Calculated properties

With r2SCAN+D3(BJ)-ATM, we obtain for AlVLi2O4(100) surface (space group Pmmn) (8.1 Å slab) (remark: doubtful: it includes the strain energy of another functional's geometry) a surface energy of 0.9 J/m2.